First-principles data

Crystal  Symmetry  Case  Functional  Remark  Result
Ti2Ru7  Fmmm  +1% uniaxial strain along [001]  r2SCAN  -  density of states within about 0.2 eV of the Fermi energy 1.209 states/eV per atom; E(ε) − E(0) 1.016 meV per atom; tension-positive uniaxial stress 2.089 GPa
TiTe2  P63mc  -  LDA+SOC  -  density of states within about 0.2 eV of the Fermi energy 0.553 states/eV per atom
PdAu5  C2/m  -  r2SCAN  -  density of states within about 0.2 eV of the Fermi energy 0.278 states/eV per atom
Sn5Pb3Si2  No. 44  -1.5% biaxial strain in the (010) plane  MVS  -  density of states within about 0.2 eV of the Fermi energy 0.052 states/eV per atom
Mg2Sc6O  No. 225  -  PBEsol  -  density of states within about 0.2 eV of the Fermi energy 1.073 states/eV per atom
Mn3Sn  Pm-3n  -  r2SCAN  not the ground state  density of states within about 0.2 eV of the Fermi energy 0.591 states/eV per atom; spin polarization near the Fermi level -67.09 %; polycrystalline shear modulus in the Voigt-Reuss-Hill approximation 53.78 GPa; VRH Young's modulus 134.4 GPa; C11 190.4 GPa; C12 39.27 GPa
Cr3Sn  Pm-3n  on the lattice of Cr3Al  r2SCAN  -  density of states within about 0.2 eV of the Fermi energy 0.754 states/eV per atom; polycrystalline shear modulus in the Voigt-Reuss-Hill approximation 145.1 GPa; VRH Young's modulus 385.6 GPa; C11 614.6 GPa; C12 253.7 GPa; C44 125.4 GPa
UCo2Ge2  I4/mmm  +2.4% biaxial strain in the (001) plane  PBEsol  doubtful  density of states within about 0.2 eV of the Fermi energy 1.670 states/eV per atom; spin polarization near the Fermi level 66.49 %; maximum site-projected spin moment 1.535 Bohr magnetons; E(ε) − E(0) 8.563 meV per atom